DFT results

* layered hexagonal AlN (P63/mmc, No. 194), initial space group P63/mmc: revPBE (remark: doubtful: it includes the strain energy of another functional's geometry) relative energy vs. the wurtzite polymorph 118.0 meV per atom